Calculated properties

| Formula | Symmetry | Method | Result |
|---|---|---|---|
| CaLa$_{4}$Co$_{2}$ | P$\bar{1}$, #2 | r²SCAN | maximum sphere-projected spin moment 0.50 μB |
| Sc$_{3}$Fe$_{2}$Ga$_{6}$ | Pnma, #62 | r²SCAN | maximum sphere-projected spin moment 2.53 μB; E(best non-AM order) − E(best AM order) -12 meV per magnetic atom |
| KCe2NbO6 | C2/m | r²SCAN+U | maximum sphere-projected spin moment 0.93 μB |
| Ca2Mn(PO4)2·2H2O | P-1 | r²SCAN+U | maximum sphere-projected spin moment 4.27 μB |
| ZnRhF$_{6}$ | P$\bar{3}$1c, #163 | r²SCAN | maximum sphere-projected spin moment 0.58 μB; avg. spin splitting (VBM − 1 eV to VBM) 0.007 eV; average spin splitting within 1 eV above the conduction band minimum 0.00 eV; E(best non-AM order) − E(best AM order) -0.1 meV per magnetic atom |
| Ca$_{2}$MnPt$_{4}$Si$_{3}$ | P$\bar{4}$m2, #115 | r²SCAN | maximum sphere-projected spin moment 3.81 μB |
| Mn$_{2}$Rh$_{6}$B | Fm$\bar{3}$m, #225 | r²SCAN | maximum sphere-projected spin moment 4.06 μB |
| Rb2TcBrCl5 | I4mm | r²SCAN+rVV10 | maximum sphere-projected spin moment 2.07 μB |
| RbLuMnS$_{3}$ | Cmcm, #63 | r²SCAN+rVV10 | maximum sphere-projected spin moment 3.96 μB |
| IrH$_{2}$Br$_{6}$ | C2/c, #15 | r²SCAN+rVV10 | maximum sphere-projected spin moment 0.44 μB |
| FeIr5 | Cmmm | r²SCAN | maximum sphere-projected spin moment 3.19 μB |
| CsCm(SeO4)2 | P-3 | r²SCAN | maximum sphere-projected spin moment 6.41 μB |
| ScTaFeRu | P4mm | r²SCAN | maximum sphere-projected spin moment 1.10 μB |
| Y$_{6}$Fe$_{2}$Cu | Immm, #71 | r²SCAN | maximum sphere-projected spin moment 2.43 μB |
| Ti$_{4}$VPd | C2/m, #12 | r²SCAN | maximum sphere-projected spin moment 2.17 μB |
| Bi$_{2}$CrSe$_{4}$Cl | C2/m, #12 | r²SCAN+rVV10 | maximum sphere-projected spin moment 2.95 μB |
| MnPd$_{2}$Cu$_{3}$ | Fddd, #70 | r²SCAN | maximum sphere-projected spin moment 4.03 μB |
| Mg$_{2}$NiO$_{3}$ | C2/m, #12 | r²SCAN+U | maximum sphere-projected spin moment 1.69 μB |
| YZrMn$_{4}$Ge$_{4}$ | P4/mmm, #123 | r²SCAN | maximum sphere-projected spin moment 3.41 μB; avg. spin splitting (VBM − 1 eV to VBM) 0.126 eV; average spin splitting within 1 eV above the conduction band minimum 0.15 eV; maximum current spin polarization 15 %; E(best non-AM order) − E(best AM order) 9.6 meV per magnetic atom |
| TaVCo | Amm2 | r²SCAN | maximum sphere-projected spin moment 1.21 μB |
| TiNbMnRh | P4mm, #99 | r²SCAN | maximum sphere-projected spin moment 3.18 μB |
| Bi2 Se6 Tl2 U1 | #12 | r²SCAN+rVV10 | maximum sphere-projected spin moment 2.01 μB |
| Li$_{4}$MoBr$_{6}$F | F$\bar{4}$3m, #216 | r²SCAN+U+rVV10 | maximum sphere-projected spin moment 2.31 μB |
| CoAuGe$_{2}$ | R$\bar{3}$m, #166 | r²SCAN | maximum sphere-projected spin moment 1.04 μB |